Relaxed structures from a DFT study of interstitial B near the interface of SiO2 on Si3N4

They can include metastable forms and reference structures, such as a clean host or a free molecule. Learned potentials proposed many of the starting structures, and made any amorphous part.

A periodic cell (BH11N81O75Si97, net moment 1 μB), relaxed in r2SCAN:
265
Lattice="11.3 0 0 0 11.3 0 0.0291 0.0511 25.4063" pbc="T T T"
O 6.302 10.125 0.136
Si 6.88 8.614 0.24
O 8.961 5.991 0.332
N 1.754 6.409 0.298
Si 3.235 9.7 0.287
O 10.388 10.684 0.324
N 10.722 7.907 0.423
Si 9.656 3.02 0.536
O 0.961 3.605 0.769
O 5.032 5.911 0.797
N 4.182 8.326 0.815
N 1.681 9.247 0.822
Si 1.389 2.013 1.01
B 11.056 4.16 1.059
Si 6.16 4.789 1.111
N 3.784 11.102 1.082
Si 3.549 3.768 1.321
Si 5.524 10.909 1.284
N 8.228 2.966 1.38
Si 9.944 6.719 1.393
N 6.237 1.051 1.602
O 2.838 2.338 1.664
N 5.147 3.531 1.768
N 6.638 7.938 1.821
N 11.144 5.426 1.918
Si 1.595 6.112 1.933
Si 10.473 11.188 1.903
N 0.475 1.124 2.129
Si 7.797 1.437 2.153
N 2.751 4.917 2.32
N 8.972 0.36 2.382
N 7.155 5.263 2.449
Si 5.04 8.399 2.367
Si 1.308 9.191 2.518
Si 5.534 2.134 2.745
N 11.052 9.826 2.801
N 5.221 10.03 2.797
Si 7.984 3.816 2.876
N 9.157 7.129 2.906
Si 3.78 10.999 2.886
Si 7.396 6.913 2.964
N 1.454 7.507 3.015
H 10.303 9.216 3.102
N 7.05 2.489 3.488
Si 10.948 4.601 3.525
H 3.689 6.804 3.453
N 2.377 10.183 3.471
N 4.326 1.226 3.665
N 0.889 3.467 3.749
N 4.407 7.473 3.685
H 9.696 1.219 3.782
Si 0.642 1.748 3.817
N 9.47 3.85 3.759
Si 2.406 4.244 3.849
N 10.436 1.351 4.494
Si 9.652 6.727 4.547
N 11.167 6.013 4.59
N 6.834 7.368 4.591
N 2.438 5.675 4.718
Si 1.362 6.92 4.697
N 1.925 1.152 4.855
N 3.436 3.516 4.995
Si 3.509 1.847 5.096
N 8.461 5.553 5.144
Si 1.868 10.722 5.059
H 7.431 2.43 5.209
Si 5.247 7.205 5.162
Si 9.031 3.994 5.476
N 0.323 10.384 5.671
Si 10.287 0.315 5.78
Si 7.793 6.841 5.943
N 9.276 7.782 5.858
N 8.05 2.713 5.989
Si 3.312 4.982 5.962
N 4.871 5.661 6.024
N 1.845 7.699 6.19
N 3.066 10.148 6.201
N 8.923 10.685 6.279
H 10.867 4.992 6.396
H 5.548 10.684 6.403
N 5.06 8.277 6.549
N 4.148 1.532 6.688
N 10.191 4.288 6.66
Si 3.346 8.531 6.777
Si 9.297 9.091 6.901
Si 4.273 11.128 6.954
N 10.753 0.851 7.307
N 2.267 5.165 7.363
Si 5.788 5.266 7.443
N 6.999 6.553 7.413
Si 0.368 10.631 7.371
Si 7.46 2.487 7.567
N 6.052 3.54 7.671
Si 1.817 6.794 7.729
N 7.692 9.162 7.748
Si 7.98 10.9 7.747
N 6.79 0.866 7.923
Si 6.323 8.14 7.857
N 10.761 9.289 7.96
Si 4.663 2.541 8.09
N 1.639 0.196 8.152
N 0.589 3.149 8.289
Si 10.255 3.785 8.256
N 3.154 7.694 8.308
Si 0.538 1.483 8.417
N 8.926 2.711 8.522
Si 1.956 4.063 8.635
N 4.217 10.826 8.685
N 3.264 3.091 8.892
N 4.885 5.547 8.85
N 0.577 6.948 8.939
Si 5.658 0.359 9.234
N 8.875 11.167 9.192
Si 0.238 8.604 9.306
Si 4.281 7.023 9.438
Si 2.602 10.954 9.439
N 5.604 8.15 9.466
Si 9.405 1.462 9.603
N 10.217 4.856 9.595
H 5.245 4.985 9.613
N 5.088 1.845 9.712
N 1.698 9.537 9.879
N 11.089 1.258 9.978
H 9.371 4.82 10.145
N 1.706 4.833 10.169
Si 0.242 5.739 10.208
N 6.464 10.644 10.303
Si 3.566 2.291 10.424
N 2.416 0.983 10.677
Si 8.049 11.175 10.681
Si 5.857 9.139 10.848
N 10.899 8.683 10.897
N 8.434 1.576 10.997
N 3.852 6.502 11.036
H 8.788 7.048 11.052
Si 0.652 0.855 11.381
Si 2.923 5.022 11.356
Si 1.17 9.208 11.476
N 3.673 3.478 11.716
N 11.161 6.248 11.845
Si 9.968 7.54 11.775
O 7.029 8.736 11.937
N 4.455 9.185 11.917
N 8.702 10.746 12.237
Si 3.757 7.644 12.322
N 0.945 10.672 12.289
N 2.028 8.01 12.414
Si 9.081 1.161 12.504
N 10.782 1.592 12.605
O 2.228 5.41 12.788
O 5.616 4.748 12.929
Si 1.145 6.607 12.944
Si 7.43 9.936 13.006
N 6.084 11.068 13.041
Si 4.538 3.544 13.255
N 9.621 8.165 13.332
Si 4.602 10.255 13.322
H 10.185 8.988 13.522
O 3.256 11.141 13.54
O 5.422 2.252 13.598
O 8.052 1.624 13.698
N 4.657 7.058 13.756
Si 1.694 10.746 13.815
Si 6.014 5.969 13.916
O 7.465 6.756 13.905
Si 6.511 1.146 13.97
Si 0.12 1.889 14.138
O 1.224 3.061 14.168
O 0.831 6.87 14.526
Si 8.421 7.948 14.532
O 0.896 0.555 14.644
O 3.616 3.751 14.622
O 1.521 9.42 14.691
N 7.57 9.445 14.656
N 4.842 9.553 14.906
O 10.279 2.224 15.212
Si 4.516 7.922 15.249
O 6.194 5.165 15.327
Si 2.26 3.281 15.41
O 6.385 0.533 15.485
Si 1.528 8.011 15.466
Si 6.285 10.19 15.637
O 3.049 7.62 15.841
O 9.128 7.775 15.974
O 2.44 1.861 16.233
O 5.638 7.409 16.333
O 1.522 4.344 16.446
Si 6.336 5.978 16.715
Si 10.251 2 16.806
O 10.506 5.782 16.826
O 0.809 8.228 16.888
O 8.757 1.545 17.148
Si 9.312 6.788 17.239
O 6.174 9.953 17.247
O 0.091 0.961 17.263
O 7.832 6.102 17.333
Si 1.699 0.889 17.361
Si 0.217 4.658 17.404
O 1.972 10.565 17.478
O 10.584 3.361 17.579
O 5.476 5.147 17.761
Si 1.218 9.246 18.098
O 4.691 2.797 18.349
Si 7.983 1.791 18.535
O 7.288 3.256 18.574
Si 5.841 10.774 18.61
O 4.383 0.164 18.727
O 6.843 0.707 18.71
O 2.267 1.574 18.721
Si 5.809 3.91 18.73
O 9.682 7.498 18.665
O 11.098 9.703 18.74
O 0.617 5.108 18.891
Si 3.837 1.645 19.108
O 2.096 8.386 19.188
Si 9.985 8.84 19.547
O 9.067 1.503 19.694
O 8.562 9.57 19.764
O 6.031 9.85 19.933
O 5.746 4.597 20.186
O 3.825 6.518 20.187
Si 0.759 4.96 20.493
Si 2.512 7.449 20.466
O 3.949 2.103 20.652
O 1.853 3.789 20.709
Si 7.373 9.85 20.845
O 1.318 6.429 20.937
Si 4.829 5.586 21.079
O 10.605 8.739 21.057
Si 8.99 0.986 21.225
O 10.671 4.527 21.28
Si 3.139 3.211 21.505
O 7.685 11.328 21.485
O 10.269 0.066 21.585
O 2.912 8.43 21.703
O 8.972 2.398 22.028
O 3.996 4.511 21.974
O 5.765 6.541 21.966
O 7.253 8.726 22.005
Si 10.863 9.961 22.128
O 1.149 10.246 22.34
Si 10.047 3.544 22.444
O 2.652 2.376 22.778
Si 6.781 7.419 22.855
Si 2.21 9.18 22.941
O 11.262 2.681 23.051
O 8.075 6.5 23.222
O 10.165 9.494 23.503
Si 1.424 2.856 23.686
O 9.288 4.345 23.657
O 1.538 4.55 23.67
O 1.282 8.114 23.752
O 3.69 6.512 24.012
O 3.251 9.786 24.039
Si 8.302 5.413 24.399
N 6.113 7.771 24.389
Si 2.577 5.431 24.559
O 1.487 1.694 24.852
O 6.955 4.745 25.035
H 9.982 1.885 25.131
Si 4.716 7.139 25.136
Si 9.948 9.332 25.093
O 3.436 4.195 25.175
Si 1.073 7.966 25.342
O 8.445 8.852 25.308

A periodic cell (BH11N81O75Si97, net moment 1 μB), relaxed in r2SCAN:
265
Lattice="11.3 0 0 0 11.3 0 0.0291 0.0511 25.4063" pbc="T T T"
O 0.986 3.757 0.141
O 6.155 10.202 0.092
Si 6.859 8.721 0.228
O 8.901 5.982 0.34
N 1.791 6.482 0.286
Si 3.142 9.672 0.281
O 10.52 10.64 0.275
N 10.673 7.875 0.376
Si 9.768 2.613 0.8
B 11.133 3.99 0.841
O 5.038 6.017 0.822
N 4.172 8.402 0.809
N 1.618 9.246 0.848
Si 2.058 1.196 0.959
Si 6.155 4.854 1.074
N 3.51 11.226 1.108
Si 3.532 3.845 1.224
Si 5.435 11.016 1.242
N 8.207 3.15 1.291
Si 9.957 6.637 1.347
N 6.223 1.11 1.56
O 2.882 2.414 1.604
N 5.131 3.594 1.724
N 11.168 5.309 1.821
N 6.647 8.055 1.828
Si 10.645 11.216 1.811
N 9.304 0.956 1.907
Si 1.552 6.086 1.882
Si 7.786 1.626 2.016
N 0.809 0.884 2.118
N 2.715 4.912 2.269
Si 5.029 8.437 2.342
N 7.115 5.339 2.443
Si 1.246 9.164 2.547
Si 5.514 2.213 2.717
N 5.13 10.107 2.694
Si 7.989 3.91 2.822
N 10.967 9.823 2.796
Si 7.41 6.973 2.933
N 9.185 7.107 2.871
H 10.215 9.155 2.929
N 1.403 7.482 2.999
Si 3.721 11.011 2.981
N 7.055 2.543 3.424
Si 10.982 4.518 3.421
H 3.645 6.918 3.461
N 2.364 10.107 3.524
N 4.326 1.251 3.647
Si 0.77 1.675 3.732
N 0.933 3.399 3.703
N 9.477 3.822 3.724
N 4.42 7.529 3.677
Si 2.424 4.228 3.803
H 9.758 1.67 3.9
N 10.539 1.269 4.395
N 11.176 5.933 4.537
Si 9.676 6.68 4.504
N 6.857 7.408 4.573
N 2.462 5.663 4.676
Si 1.348 6.875 4.674
N 1.983 1.108 4.862
N 3.459 3.513 4.968
Si 3.532 1.851 5.113
N 8.45 5.536 5.1
Si 5.27 7.216 5.145
Si 1.882 10.687 5.101
H 7.44 2.426 5.185
Si 9.044 3.991 5.442
Si 10.31 0.31 5.74
N 0.326 10.379 5.668
N 9.316 7.752 5.823
Si 3.329 4.982 5.931
Si 7.816 6.839 5.91
N 8.083 2.681 5.951
N 4.89 5.662 5.991
N 1.849 7.672 6.166
N 3.08 10.126 6.224
N 8.941 10.678 6.245
H 10.899 4.946 6.352
H 5.553 10.673 6.394
N 5.075 8.27 6.54
N 10.192 4.28 6.637
N 4.172 1.523 6.688
Si 3.359 8.502 6.771
Si 9.319 9.074 6.861
Si 4.285 11.117 6.964
N 10.754 0.857 7.28
N 2.284 5.153 7.336
Si 5.809 5.261 7.412
N 7.022 6.546 7.38
Si 0.355 10.633 7.372
Si 7.48 2.471 7.538
N 6.074 3.532 7.633
Si 1.822 6.777 7.712
N 7.715 9.149 7.712
Si 8.003 10.888 7.73
Si 6.345 8.128 7.842
N 6.808 0.853 7.903
N 10.764 9.279 7.943
N 1.638 0.193 8.137
Si 4.686 2.543 8.086
Si 10.263 3.783 8.236
N 0.6 3.15 8.262
N 3.164 7.672 8.294
Si 0.541 1.486 8.398
N 8.936 2.705 8.5
Si 1.971 4.057 8.617
N 4.227 10.827 8.688
N 4.91 5.538 8.822
N 3.28 3.086 8.88
N 0.582 6.938 8.92
Si 5.677 0.356 9.228
N 8.89 11.16 9.178
Si 0.243 8.593 9.293
Si 4.3 7.008 9.424
N 5.624 8.139 9.449
Si 2.603 10.952 9.43
Si 9.412 1.459 9.591
N 10.226 4.847 9.579
H 5.273 4.975 9.584
N 5.109 1.846 9.701
N 1.701 9.53 9.86
N 11.098 1.262 9.962
N 1.717 4.829 10.148
H 9.38 4.811 10.13
Si 0.25 5.731 10.196
N 6.484 10.632 10.286
Si 3.577 2.285 10.416
N 2.424 0.98 10.66
Si 8.068 11.164 10.675
Si 5.875 9.128 10.839
N 10.904 8.674 10.883
N 8.447 1.567 10.985
N 3.868 6.487 11.018
H 8.796 7.038 11.039
Si 2.932 5.012 11.344
Si 0.655 0.855 11.374
Si 1.177 9.203 11.462
N 3.671 3.465 11.709
N 11.169 6.243 11.832
Si 9.971 7.533 11.768
O 7.049 8.733 11.926
N 4.471 9.17 11.898
N 8.714 10.744 12.235
Si 3.769 7.632 12.308
N 0.953 10.668 12.273
N 2.039 8 12.39
Si 9.09 1.16 12.5
N 10.794 1.592 12.6
O 2.234 5.403 12.772
O 5.604 4.731 12.927
Si 1.153 6.603 12.933
Si 7.443 9.928 13.01
N 6.096 11.057 13.026
Si 4.526 3.53 13.262
N 9.612 8.155 13.323
Si 4.617 10.24 13.307
H 10.192 8.962 13.532
O 3.273 11.13 13.507
O 5.41 2.234 13.59
O 8.046 1.628 13.679
N 4.658 7.046 13.744
Si 1.714 10.743 13.798
Si 6.011 5.953 13.911
O 7.459 6.743 13.884
Si 6.51 1.137 13.959
Si 0.126 1.883 14.145
O 1.197 3.082 14.214
O 0.834 6.875 14.511
Si 8.412 7.93 14.528
O 0.939 0.564 14.625
O 3.604 3.736 14.625
O 1.539 9.415 14.67
N 7.565 9.433 14.663
N 4.843 9.538 14.89
O 10.26 2.154 15.206
Si 4.519 7.908 15.241
O 6.196 5.15 15.318
Si 2.252 3.291 15.448
O 6.387 0.525 15.472
Si 1.535 8.012 15.459
Si 6.268 10.187 15.65
O 3.053 7.606 15.83
O 9.12 7.733 15.963
O 2.438 1.879 16.281
O 5.639 7.39 16.324
O 1.538 4.367 16.48
Si 6.322 5.948 16.718
Si 10.25 1.977 16.81
O 10.521 5.786 16.875
O 0.823 8.246 16.879
O 8.755 1.536 17.163
Si 9.299 6.77 17.25
O 0.099 0.952 17.275
O 7.817 6.079 17.34
O 6.088 9.98 17.26
Si 1.707 0.904 17.415
Si 0.228 4.652 17.449
O 10.585 3.354 17.546
O 1.993 10.579 17.499
O 5.44 5.103 17.736
Si 1.234 9.254 18.101
Si 7.965 1.801 18.54
O 4.637 2.825 18.574
O 7.256 3.256 18.554
Si 5.802 10.798 18.646
O 6.834 0.705 18.7
O 9.647 7.514 18.659
O 11.105 9.7 18.731
O 2.234 1.578 18.793
Si 5.797 3.931 18.782
O 4.36 0.197 18.861
O 0.618 5.045 18.948
O 2.116 8.395 19.183
Si 3.774 1.656 19.298
Si 9.98 8.85 19.535
O 9.04 1.554 19.712
O 8.573 9.607 19.759
O 6.04 9.854 19.948
O 5.837 4.704 20.193
O 3.84 6.536 20.213
Si 2.517 7.457 20.469
Si 0.781 4.948 20.564
O 1.892 3.803 20.789
Si 7.389 9.885 20.847
O 3.817 2.04 20.864
O 1.314 6.456 20.922
O 10.604 8.728 21.041
Si 4.863 5.619 21.103
Si 9.003 1.015 21.236
O 10.695 4.511 21.334
O 7.688 0.063 21.488
O 10.266 0.054 21.539
Si 3.104 3.25 21.711
O 2.907 8.459 21.703
O 4.087 4.522 21.999
O 5.772 6.607 21.989
O 7.292 8.77 22.018
O 9.059 2.382 22.087
Si 10.845 9.96 22.098
O 1.124 10.265 22.324
Si 10.111 3.546 22.537
Si 6.812 7.463 22.859
Si 2.183 9.207 22.922
O 2.661 2.584 23.087
O 11.323 2.761 23.222
O 8.09 6.547 23.251
O 1.612 4.809 23.443
O 10.12 9.481 23.464
O 9.274 4.368 23.662
O 1.252 8.16 23.748
Si 1.391 3.046 24.044
O 3.714 6.659 23.986
O 3.194 9.837 24.056
Si 8.288 5.399 24.386
N 6.138 7.853 24.395
Si 2.576 5.557 24.456
O 1.578 1.501 24.9
H 9.832 1.934 24.933
O 6.876 4.82 24.978
O 3.479 4.338 25.1
Si 4.737 7.21 25.118
Si 9.951 9.335 25.054
Si 1.029 7.968 25.326
O 8.416 9.081 25.38

A periodic cell (BH11N81O75Si97, net moment 1 μB), relaxed in r2SCAN:
265
Lattice="11.3 0 0 0 11.3 0 0.0291 0.0511 25.4063" pbc="T T T"
O 6.3 10.153 0.167
O 10.552 10.608 0.221
Si 9.197 1.984 0.335
N 1.8 6.465 0.331
Si 6.888 8.643 0.259
Si 3.227 9.714 0.313
O 0.645 3.301 0.351
O 9.028 5.884 0.354
N 10.723 7.867 0.407
O 4.999 5.875 0.774
N 4.185 8.344 0.835
Si 1.44 1.908 0.949
N 1.677 9.265 0.85
Si 6.17 4.779 1.085
N 3.772 11.121 1.115
N 8.214 2.998 1.333
Si 3.523 3.829 1.339
Si 5.504 10.907 1.318
Si 10.011 6.628 1.405
N 9.1 0.691 1.742
N 6.222 1.037 1.682
O 2.739 2.459 1.74
N 5.125 3.527 1.742
N 6.629 7.951 1.829
Si 10.588 11.188 1.776
Si 1.517 6.121 1.947
N 11.192 5.503 1.994
N 0.585 1.04 2.114
Si 7.738 1.534 2.187
N 2.712 4.95 2.317
N 7.148 5.275 2.427
Si 5.032 8.402 2.386
Si 1.283 9.203 2.542
Si 5.499 2.16 2.772
Si 8.034 3.851 2.797
N 10.987 9.846 2.776
N 5.204 10.033 2.83
N 9.156 7.127 2.895
H 10.246 9.171 2.938
Si 3.762 11.004 2.913
Si 7.404 6.918 2.956
N 1.456 7.55 3.052
N 7.051 2.54 3.495
Si 10.964 4.634 3.457
H 3.628 6.854 3.468
N 2.352 10.2 3.489
N 4.307 1.242 3.681
N 0.866 3.45 3.724
N 9.486 3.844 3.741
N 4.394 7.47 3.69
Si 0.676 1.73 3.779
Si 2.376 4.246 3.838
H 9.708 1.893 4.085
N 10.44 1.272 4.398
Si 9.656 6.738 4.536
N 11.156 6.008 4.641
N 6.819 7.378 4.58
N 2.413 5.677 4.716
Si 1.338 6.929 4.707
N 1.918 1.156 4.87
N 3.42 3.526 4.986
Si 3.49 1.862 5.111
N 8.445 5.566 5.118
Si 1.862 10.729 5.075
H 7.413 2.476 5.214
Si 5.237 7.205 5.16
Si 9.027 4.029 5.461
N 0.301 10.408 5.653
Si 10.266 0.322 5.756
N 9.259 7.795 5.847
Si 7.782 6.851 5.925
N 8.068 2.719 5.976
Si 3.297 4.991 5.953
N 4.858 5.665 6.022
N 1.842 7.706 6.199
N 3.055 10.154 6.214
N 8.905 10.696 6.269
H 10.86 5 6.374
H 5.536 10.693 6.4
N 5.053 8.283 6.549
N 4.139 1.542 6.693
N 10.178 4.305 6.655
Si 3.341 8.533 6.783
Si 9.282 9.098 6.892
Si 4.264 11.138 6.957
N 10.733 0.87 7.287
N 2.266 5.172 7.365
Si 5.783 5.274 7.435
N 6.995 6.56 7.399
Si 0.344 10.649 7.36
Si 7.461 2.497 7.558
N 6.051 3.546 7.654
Si 1.815 6.799 7.731
N 7.684 9.173 7.747
Si 7.971 10.909 7.747
N 6.784 0.877 7.917
Si 6.318 8.145 7.852
N 10.749 9.301 7.948
N 1.618 0.208 8.143
Si 4.66 2.554 8.091
Si 10.246 3.802 8.248
N 0.579 3.162 8.28
N 3.153 7.696 8.316
Si 0.519 1.498 8.404
N 8.92 2.724 8.518
Si 1.949 4.071 8.633
N 4.207 10.841 8.687
N 3.258 3.099 8.892
N 4.89 5.55 8.85
N 0.57 6.958 8.936
Si 5.652 0.371 9.234
N 8.868 11.182 9.189
Si 0.228 8.614 9.297
Si 4.282 7.024 9.439
Si 2.586 10.967 9.43
N 5.604 8.154 9.464
Si 9.396 1.477 9.602
N 10.21 4.867 9.592
H 5.259 4.991 9.612
N 5.086 1.858 9.712
N 1.687 9.548 9.87
N 11.08 1.272 9.973
H 9.366 4.828 10.145
N 1.699 4.84 10.166
Si 0.236 5.748 10.204
N 6.459 10.654 10.3
Si 3.558 2.298 10.423
N 2.407 0.991 10.671
Si 8.044 11.187 10.681
Si 5.857 9.144 10.845
N 10.891 8.692 10.889
N 8.429 1.589 10.998
N 3.851 6.502 11.035
H 8.783 7.053 11.043
Si 0.645 0.864 11.376
Si 2.916 5.026 11.355
Si 1.163 9.215 11.467
N 3.659 3.478 11.72
N 11.156 6.257 11.841
Si 9.962 7.546 11.767
O 7.034 8.746 11.931
N 4.458 9.185 11.916
N 8.702 10.759 12.235
Si 3.755 7.647 12.319
N 0.939 10.678 12.284
N 2.024 8.017 12.408
Si 9.078 1.173 12.504
N 10.781 1.602 12.607
O 2.222 5.416 12.786
O 5.602 4.745 12.928
Si 1.14 6.615 12.94
Si 7.433 9.943 13.004
N 6.085 11.071 13.041
Si 4.524 3.543 13.261
N 9.613 8.169 13.323
Si 4.606 10.253 13.322
H 10.179 8.99 13.519
O 3.256 11.132 13.535
O 5.409 2.25 13.604
O 8.044 1.636 13.696
N 4.655 7.061 13.752
Si 1.694 10.745 13.809
Si 6.006 5.968 13.91
O 7.458 6.754 13.895
Si 6.507 1.151 13.97
Si 0.119 1.891 14.144
O 1.203 3.08 14.205
O 0.827 6.875 14.523
Si 8.415 7.945 14.522
O 0.915 0.566 14.637
O 3.605 3.75 14.631
O 1.508 9.424 14.693
N 7.572 9.446 14.653
N 4.848 9.554 14.909
O 10.269 2.183 15.221
Si 4.519 7.923 15.247
O 6.186 5.162 15.32
Si 2.255 3.286 15.437
O 6.389 0.535 15.485
Si 1.528 8.011 15.464
Si 6.292 10.192 15.639
O 3.051 7.622 15.831
O 9.121 7.76 15.961
O 2.444 1.865 16.259
O 5.633 7.402 16.336
O 1.53 4.349 16.485
Si 6.324 5.966 16.713
Si 10.264 1.971 16.817
O 10.492 5.759 16.806
O 0.829 8.213 16.9
O 8.776 1.509 17.173
Si 9.303 6.77 17.222
O 0.112 0.944 17.28
O 7.822 6.089 17.328
O 6.192 9.955 17.251
Si 1.72 0.878 17.385
Si 0.202 4.652 17.415
O 1.996 10.552 17.486
O 10.59 3.34 17.579
O 5.467 5.125 17.755
Si 1.251 9.229 18.109
O 4.697 2.785 18.411
Si 7.996 1.789 18.549
O 7.297 3.251 18.556
O 9.68 7.481 18.642
Si 5.866 10.765 18.623
O 6.866 0.698 18.738
Si 5.821 3.906 18.74
O 11.126 9.677 18.748
O 4.407 0.145 18.751
O 2.289 1.541 18.755
O 0.531 5.125 18.916
Si 3.855 1.618 19.16
O 2.142 8.377 19.198
Si 10.009 8.803 19.538
O 9.076 1.545 19.723
O 8.599 9.55 19.784
O 6.068 9.84 19.943
O 5.8 4.609 20.19
O 3.886 6.522 20.23
O 2.065 3.861 20.507
Si 0.87 4.939 20.48
Si 2.566 7.449 20.484
O 3.976 2.043 20.718
O 1.373 6.42 20.938
Si 7.407 9.845 20.859
O 10.649 8.65 21.034
Si 4.891 5.579 21.113
Si 9.069 0.938 21.219
O 10.924 4.335 21.391
Si 3.182 3.229 21.488
O 7.739 11.324 21.493
O 10.326 11.273 21.504
O 2.953 8.43 21.725
O 4.082 4.482 22.008
O 5.835 6.52 22.005
O 7.266 8.741 22.028
O 9.209 2.288 22.103
Si 10.889 9.877 22.1
O 1.16 10.209 22.34
Si 10.128 3.526 22.552
O 2.482 2.487 22.706
Si 6.815 7.44 22.895
Si 2.239 9.176 22.96
O 8.125 6.589 23.316
O 10.137 9.415 23.449
O 9.226 4.409 23.524
O 11.227 2.795 23.621
O 1.577 4.687 23.598
O 1.307 8.115 23.771
Si 1.625 3.003 23.962
O 3.728 6.544 24.011
O 3.26 9.799 24.065
Si 8.328 5.411 24.418
N 6.118 7.808 24.413
H 8.41 1.476 24.64
Si 2.564 5.535 24.553
O 1.914 1.586 24.843
O 6.941 4.772 25.003
B 10.809 2.834 25.093
Si 9.974 9.272 25.051
O 3.274 4.163 25.168
Si 4.732 7.164 25.157
Si 1.08 7.985 25.364
O 8.455 8.915 25.354
